Computed values

Compound & Symmetry & Case & Functional & Remark & Result \\
\hline
ordered Si$_{0.5}$Ge$_{0.5}$ & P6$_{3}$mc & neutral silicon-site vacancy (V$_\text{Si}$) (site 1 of 3), supercell of 36 atoms & PBEsol & doubtful: the moment doesn't fit the electron count, so bands are partly filled on this k-mesh & net spin moment of the cell 0.667 μB; largest spin moment on one atom 0.074 μB \\
Ti6IrPd & Pm-3 & Ag substituting for Ir, 1 in 4 & HSE06 & - & density of states within about 0.4 eV of the Fermi level 0.901 states/eV per atom \\
YRhZn(10$\bar{1}$0) surface & P$\bar{6}$2m & 12.2 Å thick film & MS-PBEl & - & work function 2.94 eV \\
Mg$_{4}$NiZn & Fmmm & gold replacing zinc (Au$_\text{Zn}$), substituted fraction x = 1/4 & OFR2 & - & density of states within about 0.4 eV of the Fermi level 0.414 states/eV per atom \\
BrCl2Ru & Cc & - & r2SCAN+D3(BJ) & - & lattice constant a 7.309 Å; lattice constant b 11.07 Å; lattice constant c 5.704 Å \\
TiCrN & P4/nmm & (100) surface, 4.4 Å film & HSE06 & doubtful: the run may have ended in a false, metastable or unconverged electronic or spin state & net magnetic moment 0.32 μB/atom \\
W2MoS4Te2 & - & neutral Mo-on-Te antisite (next to 1 Mo and 2 W) in a sheet, 27-atom cell, from the pure elements & PBEsol & - & formation energy 4.21 eV \\
AuCuIn(001) surface & I4/mmm & 6.8 Å thick film & HSE06 & doubtful & work function 4.14 eV \\
ordered Hf$_{0.25}$Zr$_{0.75}$Se$_{2}$ & R$\bar{3}$m & neutral hafnium on the zirconium site (Hf$_\text{Zr}$), supercell of 24 atoms & rVV10 & - & theoretical widest gap near the Fermi level 0.248 eV; theoretical gap between filled and empty levels 0.248 eV \\
TiPtSe$_{4}$ & C2/m & 2D form, 3-layer-thick film & HSE06+D3 & - & cleavage energy 0.32 J/m2 \\
NaTaOCl$_{4}$ & - & neutral tantalum-site vacancy (V$_\text{Ta}$) in a sheet, supercell of 28 atoms & LDA & - & ionization energy 7.60 eV \\
InGaPAs & Pmm2 & - & HISS & - & theoretical band gap 1.49 eV \\